compound; symmetry; system; functional; remark; result
rutile titanium dioxide; P42/mnm, no. 136; Al_Ti, charge 0, spin 1/2, about C1 symmetry, nucleus: Al with 6 O at 1.87 to 1.95 Å, part of the defect, 1.95 Å from the atom with the most spin; HSE06; the isotropic part lacks core polarization; "isotropic ²⁷Al HFCC -18.6 MHz; ²⁷Al dipolar hyperfine coupling b (A_∥ = a_iso + 2b) 1.07 MHz"
Si0.5Ge0.5(100)-(2×1) with one H per dimer atom, after I substitution of 1.6 H per nm²; -; 1.23 nm² cell; rev-vdW-DF2//r2SCAN+rVV10; "one random arrangement of the alloy; r2SCAN+rVV10 missed its lab check on level shifts"; vacuum level shift relative to the unmodified surface, referenced to the electrostatic potential deep in the slab 0.49 eV
aqueous cleavage of the Sn-O bond of Sn(OH)3-OSn(OH)2CH3 (a cluster model of a tin-oxo resist) by H2O2 (keeping its O-O bond); -; 3 further explicit waters, etchant at 1 mol/L, a path on which the metal first binds the new group; PBE0-D3(BJ)/SMD//B3LYP-D4; "this method missed its lab check; rough, as its top isn't a saddle; the metal has fewer neighbors than in many solids, so may react far more easily than its film; the metal may hold too few waters; ωB97M-V's barriers on metals are below measured ones; forms with a further bridge, which can be much lower, were left out"; "Gibbs free energy barrier at 25 °C (largest rise from the reactants or any preceding minimum) 41.1 kJ/mol; log10 of the per-bond transition state theory rate in s⁻¹ at 25 °C in 1 M etchant 5.6"
CH3N adsorbed on Ru/Si-terminated CsCl-type RuSi(110); -; -; optB88-vdW//rev-vdW-DF2; the same calculation in rev-vdW-DF2 missed its lab check; formation energy E_f with respect to gaseous CH4, NH3 and H2 0.54 eV
4H-SiC; P63mc; As on Si's site next to O on C's site, 4H polytype, charge +2, spin 1/2, on the hexagonal site of C and the quasi-cubic site of Si, about Cs symmetry; PBEsol on HSE06 geometries; -; "net spin magnetization summed over all As sites 0.39 electrons; net spin magnetization summed over all C sites 0.35 electrons; net spin magnetization summed over all O sites 0.11 electrons; net spin magnetization summed over all Si sites 0.16 electrons"
amorphous In-Ga-Zn oxide (In:Ga:Zn = 5:1:3); -; "In atom (neighbours O at 2.07, 2.07, 2.09 and 2.17 Å; nearest metal Zn at 3.00 Å; 1.93 Å from the defect) at an O vacancy (charge +1; the missing O was bonded to 4 In; nearest metals In at 1.9 Å, In at 2.1 Å, In at 2.1 Å, In at 2.5 Å and Zn at 3.2 Å)"; LAK on r2SCAN geometries; "not checked against measurements; a learned potential made the glass; the structure isn't a minimum in HSE06; it may ionize in a larger cell; the isotropic part lacks core polarization; this form is never the stable one in HSE06"; "a_iso(¹¹⁵In) 755 MHz; principal hyperfine parameter A_ii of ¹¹⁵In (smallest in magnitude) 719 MHz; principal hyperfine parameter A_ii of ¹¹⁵In (second largest in magnitude) 722 MHz; largest-magnitude eigenvalue of the In-115 hyperfine matrix 823 MHz"
antipolar orthorhombic (Pbca) HfO2 with Ca on 3.12% of the cation sites and compensating vacancies on 1.56% of the O sites; -; clamped to the polar phase's (111) plane at -2% biaxial strain, in its own lowest orientation, one quasi-random Hf31CaO63 cell; LDA; not checked against measurements; energy referenced to the polar Pca21 film -23.2 meV per formula unit
a-GaZnO (Ga:Zn = 1:5); -; "Zn atom (neighbours O at 1.78, 1.81 and 2.46 Å; nearest metal Zn at 2.83 Å; 2.32 Å from the defect) at an O vacancy (charge +1; the missing O was bonded to 1 Ga and 2 Zn; nearest metals Ga at 1.7 Å, Zn at 1.9 Å, Zn at 2.3 Å, Zn at 3.3 Å and Zn at 3.6 Å)"; r2SCAN; "a learned potential made the glass; the structure isn't a minimum in HSE06; this form is never the stable one in HSE06"; "s-projected atomic spin population (PAW sphere) -0.004 electrons; atomic p spin population (PAW sphere) 0.001 electrons; d-projected spin population within the atomic PAW sphere 0.012 electrons"
missing S atom in an unsupported single layer of 2H-MoS2 under an in-plane biaxial tensile strain of 4%; -; -; dielectric-dependent range-separated hybrid r2SCAN; such values missed their lab check; "transition level ε(+/0) measured from the VBM -0.26 eV; transition level ε(+/0) measured down from the CBM 2.02 eV; (+1/0) charge transition level relative to the vacuum level -6.62 eV; transition level ε(0/−) measured from the VBM 1.33 eV; transition level ε(0/−) measured down from the CBM 0.43 eV; (0/-1) charge transition level relative to the vacuum level -5.04 eV"
HZO; Pc, no. 7; Cu_i migration, an ordered alloy, path: the lowest for long-range travel along one line, charge +1; PBEsol; "a rival form or path lies close; not checked against measurements"; "migration volume (positive if pressure raises the barrier) 2.5 Å³; dE_m/dε for in-plane biaxial strain, (001) plane (ε > 0 in tension) -69 meV/%; strain sensitivity of the diffusion (migration) barrier, ∂E_m/∂ε, uniaxial stress along [100], tension positive -57 meV/%"
a-Si3N4 with an areal density of 4.3 per nm² for NH2 and 4.3 per nm² for NH; -; (tert-butyl)phosphine adsorbed, 1.16 nm² cell, gas at 10 Pa; transition-state theory on r2SCAN+rVV10; "not checked against measurements; one patch of a glass that a learned potential made; the slab has a lower form"; log10 of the equilibrium fractional coverage by the intact molecule at 250 °C, ignoring reactions -7.8
gas-phase reaction CH3N(CH3)CCH → CH3NCCH + CH3; -; -; RPBE//PBE0-D3(BJ); -; ΔH_rxn at 298 K 222.2 kJ/mol
slab model of the monoclinic HfO2 (010) surface (P21/c, free-standing, 6 cation layers); -; with 2 × (O added as a peroxide) on each face per 26 Å² cell; LDA on r2SCAN+rVV10 geometries; not checked against measurements; "surface energy σ (mean of both faces, relative to the crystal and free O2 at 0 K) 1.2 J m-2; relative energy (references: bulk monoclinic P21/c and free O2, 0 K) 339.8 meV per cation; E_ads per O bound as peroxide (vs. bare film + O2, negative if favorable) -0.406 eV; magnitude of the vacuum-level step across the film 0.01 eV"
2×1-reconstructed Si(100) slab with both atoms of every dimer singly H-terminated; -; "surface Si atom (bonded to 3 Si, and to Hf of the adsorbate; level with the adsorbate-free surface's top heavy atom) beside the adsorbed product of the step Si-H* + HfCl4 → Si-HfCl3* + HCl, coverage 0.85 per nm²"; r2SCAN on r2SCAN+rVV10 geometries; the product may have lower forms; "Si Bader charge (ground state) -0.31 e; q_Bader(Si) with the core hole (hole charge included) -1.41 e"
interstitial O in amorphous In-Ga-Zn oxide (In:Ga:Zn = 2:1:1); -; at a site where it rests at charge 0 as a peroxide ion, with O bonded to Ga at 1.87 Å, In at 2.22 Å, and O bonded to Zn at 2.12 Å, In at 2.13 Å, In at 2.50 Å; DD-PBE0; "a learned potential made the glass; not checked against measurements, and a related check on crystals missed; one site in one model; includes a lasting rearrangement of the glass"; "transition level ε(0/2−) measured down from the CBM 1.37 eV; transition level ε(0/2−) measured from the VBM 1.94 eV"
InGaZnO4 (amorphous); -; "Zn atom (bonded to 4 O; 3.82 Å from the defect) at an O vacancy (charge +2; the missing O was bonded to 3 In and 1 Zn; nearest metals In at 2.2 Å, Zn at 2.3 Å, In at 2.4 Å, In at 2.6 Å and Ga at 3.1 Å)"; LAK on r2SCAN geometries; "such values missed their lab check; a learned potential made the glass"; ⁶⁷Zn quadrupole coupling constant (C_Q) -20.0 MHz
vacant O site in a stack of non-crystalline SiO2 between TaN(001) contacts with 4.0×10¹⁴ more O atoms per cm²; -; 3.9 Å from the electrode's outer plane at interface 1, in the amorphous SiO2, at a site bonded to 2 Si, 8.0×10¹³ per cm²; r2SCAN; "one site in one model; in the electrode's N vacancy, the O ends in a void beside the site; not checked against measurements"; "ΔE_scav for O from this site to an interstitial position in the bulk-like part of the electrode (< 0 favourable) 3.98 eV; E_scav(O), this site → pre-existing V_N in the electrode (negative = exothermic) 3.87 eV"
L12 Ag3Mg; -; r2SCAN structure; r2SCAN + Boltzmann transport with a constant relaxation time; this method missed its lab check on Hall coefficients for a constant mean free path; low-field Hall coefficient R_0 at T = 295 K -0.478 ×10⁻¹⁰ m³/C
[Ag(CN)(H2O)2](aq); -; "distorted T-shaped, singlet, ligand bound by 1 C; ligand, in any protonation state: cyanide"; B3LYP-D4/C-PCM with no outer waters; -; "Ag–C(ligand) bond length 2.045 Å; shortest Ag–O_w bond distance 2.234 Å; maximum Ag–O distance to coordinated water 2.655 Å"
alpha-quartz SiO2; P3221; S on O's site, net spin 0 μB at charge +2 and 1 μB at charge +1; r2SCAN; "it has rearranged away from the named sites; the same atoms are lower as another defect; one vibration describes it poorly; one charge would lose its carrier to a band; such barriers missed their lab check, and real ones can be far lower"; classical hole capture barrier at charge +1 from the configuration coordinate diagram 1.33 eV
amorphous SiOCN network in which 11% of the atoms are hydrogen (simulation cell Si40O40N18C10H14); -; one HF molecule, at one cell's bottleneck, in a ring of 7 Si, 2 N and 5 O atoms, centred 1.57 Å from the nearest atom of the undisturbed glass, closest contact H to O 1.43 Å; r2SCAN+rVV10; "the glass is a bond-switching model; for the intact gas, which may also react with the glass"; "jump distance 4.7 Å; net displacement of the most displaced host atom in the barrier-crossing event 0.3 Å; saddle-point energy of that single hop relative to its higher-energy endpoint (lower-precision settings) 1.28 eV; single-jump E_a from the more stable side (coarser settings) 1.31 eV"
Cu-for-W substitution at the (211) twin boundary in C11b WSi2; -; most stable site, one solute atom per 0.85 nm²; r2SCAN; -; "shortest Cu-Si distance from the solute 2.45 Å; shortest Cu-W distance from the solute 2.88 Å; Bader charge of the copper solute -0.04 e; site volume of the Cu solute from Voronoi tessellation 14.7 Å³"
rock-salt MgO with 1 Ba for Mg in 16 formula units; -; stress-free, space group Im-3m, pseudocubic axes a ≤ b ≤ c, single domain at 0 K and fixed strain; PBEsol; "the same calculation in r2SCAN+rVV10 missed its lab check; r2SCAN+rVV10 misses the rise in permittivity seen in real (Be,Mg)O films"; "average static dielectric constant 21.0; a-axis static dielectric constant 21.0; static dielectric constant along b 21.0; total (ionic + electronic) dielectric constant in the c direction 21.0"
Ag at the coincidence interface of Cu(111) with Ta-terminated WC-type TaN(0001); -; one solute atom per 0.66 nm², matched at 4:3 surface cells, rotated by 30°, TaN strained by -0.6% and -0.6%; r2SCAN; "this method missed its lab check; an idealized interface, with no sites tried inside the TaN; the host has moments that may be an artifact; the conductor would break within itself first"; "Rice-Wang strengthening energy per solute atom (positive = strengthening, negative = embrittling), solute remaining on the TaN surface -0.89 eV; change in ideal work of separation per unit area on solute segregation, solute remaining on the TaN surface -0.21 J m-2"
aqueous-phase oxidation of GeH2(SiH3)-SiH3 (a model cluster for SiGe) with HOCl at the Ge-Si bond; -; 3 further explicit waters, etchant at 1 mol/L, one-step oxidation; ωB97M-V/C-PCM//B3LYP-D4; "this method missed its lab check; the change with temperature is unreliable; ωB97M-V's barriers for Ge and SiGe are far above those from measured etch rates"; log10 of the per-bond transition state theory rate in s⁻¹ at 80 °C in 1 M etchant -6.2
polar orthorhombic (Pca21) HfO2 with Er on 18.8% of the cation sites and compensating vacancies on 4.69% of the O sites; -; stress-free, one quasi-random Hf26Er6O61 cell, single domain, axis 1 the long one and 3 along the polarization as counted from fluorite; PBEsol; "not checked against measurements; the polar phase is strongly distorted; functionals disagree widely"; "piezoelectric coefficient d33 -1.0 pm/V; effective piezoelectric coefficient d33,f of a clamped film along c 0.71 pm/V"
gaseous B(CO); -; name: carbonylboron; CCSD(T)//ωB97X-D3(BJ); not checked against measurements; "vertical ionisation energy (VIE) 9.76 eV; IE_ad 8.23 eV; vertical EA 1.61 eV; EA (adiabatic) 1.78 eV; vertical detachment energy (VDE) of the anion 1.82 eV"
gas-phase dissociative electron attachment e⁻ + Me2SO → CH3S(O)CH2 + H⁻; -; parent molecule: dimethyl sulfoxide; B2GP-PLYP-D3(BJ)//ωB97X-D3(BJ); not checked against measurements; thermochemical threshold E_th(0 K) 3.74 eV
ruthenium; P63/mmc, no. 194; P_i migration, in the fastest direction, along [001], under 1 bar each of PH3 and H2, as if the solution stayed dilute and no compound formed; r2SCAN+rVV10 + harmonic transition-state theory on rescaled r2SCAN geometries and vibrations; "not checked against measurements; the small cell strains the interstitial, raising its energy; the small cell strains the saddle, raising its energy"; "log₁₀ of the permeability Φ (atoms m⁻¹ s⁻¹) at 100 °C -33.9; log₁₀ of the permeability Φ (atoms m⁻¹ s⁻¹) at 400 °C -8.7; log₁₀ of the permeability Φ (atoms m⁻¹ s⁻¹) at 800 °C 3.2"
polar orthorhombic (Pca21) ZrO2 with Y on 3.12% of the cation sites, Sc on 3.12% of the cation sites and compensating vacancies on 1.56% of the O sites; -; stress-free, one quasi-random Zr30YScO63 cell; HSE06; not checked against measurements; "bulk modulus K (VRH) 205 GPa; Hill shear modulus, G_H 101 GPa"
interstitial H near the interface of HfO2/SiO2 on Si(001); -; 1.0 Å into the Si from interface 1, the upper (001) face of Si against SiO2, bonded to 2 Si at charge +1, bonded to 1 Si at charge -1, Fermi level at the VBM of Si, against H2 molecules; HSE06; "one site in one model; not checked against measurements"; formation energy of the +1 charge state 0.53 eV
dissociative ionization of gas-phase RuClBr2 by electron impact to give RuBr2⁺ + Cl + 2e⁻; -; -; PBE0-D3(BJ)//ωB97X-D3(BJ); "not checked against measurements; a ground state's spin is unsure"; thermochemical threshold E_th(0 K) 11.80 eV